Calculated properties

formula; space group; case; functional; substitutional energy [eV]
intermetallic TiNbZnSn; Pmmm; substitutional lead impurity at the tin site (Pb_Sn), on 1 of 8 sublattice sites; GGA-PBEsol; 0.97